Simulation summary

r2SCAN+SOC run on PdAg8 (I4/mmm), (100) surface, 8.6 Å film (remark: doubtful: it includes the strain energy of another functional's geometry) finished: surface energy = 1.1 J/m²
r²SCAN run on trigonal Co2AlSi2 (No. 164), tin substituting for silicon (SnSi), 1-in-18 replacement finished: density of states within about 0.4 eV of the Fermi level = 0.329 states/eV per atom
HSE06 run on orthorhombic Ti2OF5 (No. 44), nitrogen substituting for oxygen (NO), 1-in-4 replacement finished: net spin moment of the cell = 3 μB, largest spin moment on one atom = 0.422 μB
HSE06@PBE run on hexagonal LiBC (No. 194), (11-20) slab, 5.5 Å thick film finished: computed smallest direct gap = 1.421 eV